First-principles data

Crystal, Space group, System, Method, Largest shift of a host atom [Å]
Ca-Ag-Ga-Al compound Ca2AgGa3Al4, P-4m2, "neutral native Al interstitial, supercell size: 30 atoms", r²SCAN, 2.114
CaZrTi2O7 (calcium zirconium titanium oxide), C2, "neutral vacancy on the O sublattice (site 4 of 4), supercell size: 33 atoms", HSE, 0.235
Ba3LaRu2O9 (barium lanthanum ruthenium oxide), P63/mmc, "neutral interstitial Ag, supercell size: 30 atoms", r²SCAN, 0.506
Ga9NAs8, P31m, "neutral vacancy on the Ga sublattice (site 3 of 4), supercell size: 36 atoms", r²SCAN, 0.463